{"compound": "bare Si(001)-2×1", "system": "band of the antisymmetric deformation of GeH3 bonded to Si (2 modes per cell) at the reacting site after the step GeH4(g) → GeH3* + H* (at the two atoms of one dimer (bare Si and bare Sn)), cell area 2.4 nm²", "method": "rev-vdW-DF2", "remark": "the product may have lower forms", "harmonic vibrational frequency (intensity-weighted average) [cm^-1]": 844}
{"compound": "a-InGaZnO4 with 6.9 surface OH sites per nm²", "system": "band of the O-H stretch of hydrogen-bonded OH bonded to Ga and In (one mode per cell) at the reacting site before the step O-AlCl2* + H2O → O-AlCl(OH)* + HCl (earlier: AlCl3 monomer binds at O-H and loses Cl as HCl), cell area 1.2 nm²", "method": "r²SCAN+rVV10", "remark": "such values missed their lab check in r2SCAN+rVV10; one small patch, and a learned potential made the glass", "harmonic frequency [cm^-1]": 3340, "harmonic wavenumber with deuterium substituted for hydrogen [cm^-1]": 2436}
{"compound": "a-SiO2 with 4.1 surface OH sites per nm²", "system": "band of the Si-O stretch of OH bonded to Si (mixed with the bend of OH bonded to Si; motion of the slab's own bonds; the higher in wavenumber of 2 such; one mode per cell) at the reacting site after the step O-H* + O-SiMe2(NMe2)* → (O)2SiMe2* + HNMe2 (earlier: SiMe2(NMe2)2 binds at O-H and loses NMe2 as HNMe2), cell area 1.5 nm²", "method": "PBEsol", "remark": "such values missed their lab check in r2SCAN+rVV10; one small patch, and a learned potential made the glass; the product may have lower forms", "harmonic frequency [cm^-1]": 1046}
{"compound": "aminated monoclinic HfO2(001) with 3.8 bridging NH2 and 3.8 bridging OH per square nanometre", "system": "band of the wag of NH2 bonded to two Hf (mixed with the twist of NH2 bonded to two Hf; one mode per cell) at the reacting site before the step N-H* + SiMe3(NMe2) → N-SiMe3* + HNMe2, cell area 1.1 nm²", "method": "rev-vdW-DF2", "remark": "such values missed their lab check in r2SCAN+rVV10", "harmonic frequency [cm^-1]": 711}